Calculated properties

r²SCAN predicts that Ba2PtIn6 in P-3m1, No. 164 (remark: elastically unstable) has a density of 7.51 g/cm³.

r²SCAN predicts that Y6InS4 in Cmcm has a mean Bader charge (Y) of 1.56 e, a mean Bader charge (In) of -2.19 e and a mean Bader charge (S) of -1.74 e.

r2SCAN+U shifted to the HSE06 gap predicts that Mn2(PO4)F in C2/c has a refractive index at long wavelengths of 1.67, an electronic permittivity of 2.77, a refractive index at 589 nm of 1.68, a birefringence at long wavelengths of 0.014, a birefringence at 589 nm of 0.015 and a Abbe number of 62.

r²SCAN gives PrIr2Ge2 in P4/nmm, No. 129 a resistivity times mean free path along worst axis of 42.2 ×10⁻¹⁶ Ω m².